Q: What does HSE06 give for Zn$_\text{Mn}$ (site 2 of 2) in CrMn$_{3}$S$_{6}$ (space group R$\bar{3}$) (1 in 9)?
A: The density of states N(E) averaged over approximately E$_{F}$ ± 0.4 eV is 0.205 states/eV per atom, the spin polarization around the Fermi energy is 99.00 %, the total spin magnetic moment of the cell is 22 μ_B and the max. atomic spin moment m$_{s}$ is 4.474 μ_B.

Q: What does PBEsol give for Vac$_\text{Co}^{0}$ in VCoPtPd (space group I$\bar{4}$m2) (32-atom cell) (remark: doubtful)?
A: The density of states N(E) averaged over approximately E$_{F}$ ± 0.4 eV is 1.018 states/eV per atom, the spin polarization around the Fermi energy is -34.29 %, the total spin magnetic moment of the cell is 3.012 μ_B and the max. atomic spin moment m$_{s}$ is 1.304 μ_B.